PBE gives tetragonal CoPt₅Ge (cobalt platinum germanide) (space group P4/mmm, No. 123) a magnetic moment of 0.00 μB/atom.